ZrPtSe4 (zirconium platinum selenide) (C2/m, No. 12), neutral interstitial lithium atom, 36 atoms per supercell, pure elements as reference by r2SCAN-L (remark: doubtful: it includes the strain energy of another functional's geometry) => defect formation energy -1.35 eV
Ra2FeTaO6 (radium iron tantalum oxide) (Fm-3m, No. 225), chlorine at the oxygen position, site fraction 1/24 by DFT-PBEsol (remark: not the ground state) => total magnetization of the cell 19 Bohr magnetons, largest local magnetic moment (spin contribution) 3.747 Bohr magnetons
BaTl2Cr2O8 (barium thallium chromium oxide) (R-3m, No. 166), neutral thallium on the chromium site, 26 atoms per supercell, pure elements as reference by r2SCAN+rVV10 => defect formation energy 11.03 eV
Au3In4 intermetallic (C2/m, No. 12), neutral vacancy on the indium sublattice (6-fold site), 28-atom host supercell, Au-rich regime by DFT-r2SCAN => defect formation energy 1.06 eV
CaIn2PbBr6 (calcium indium lead bromide) (R3, No. 146) by DFT-r2SCAN => bulk modulus K 19 GPa
PdAu3 (Pmm2), neutral H interstitial, 32-atom cell by DFT-r2SCAN => maximum change in position of a host atom 0.097 Å
InGaP2 (Cm), (010) surface, 8.0 Å film by DFT-HSE06 => calculated lowest direct bandgap 2.305 eV; vs measured: bulk Ga0.5In0.5P (alloy, F-43m): band gap = 1.9 eV (298 K, direct, random alloy (disordered Ga/In))
TaSn4S7Se3 (P3m1), neutral S interstitial, 45-atom cell by r2SCAN+D3(BJ) => maximum change in position of a host atom 1.612 Å
h-YInO3 by DFT-HSE06 => lattice parameter a 6.279 Å, c lattice constant 12.24 Å; vs measured: a = 6.26, c = 12.249 Å (hexagonal YMnO3 type)
Ta2VMo3 (P4/mmm), (110) surface, 8.9 Å film by DFT-PBEsol => D(E) averaged from about 0.2 eV below to about 0.2 eV above EF 0.898 states/eV per atom
Ge2N2O (Cm), W substituting for Ge, 1 in 12 by DFT-HSE06 => lattice parameter a 5.825 Å, lattice parameter b 9.492 Å, c lattice constant 5.159 Å, doped-site bond distance d_avg, averaged over the 4 nearest neighbours 1.941 Å, relative change in volume per atom 2.630 %
Mg5Pd4Ni (P4/mmm), (110) surface, 8.5 Å film by MACE-MPA-0 (machine-learned potential) => surface energy 1.09 J/m2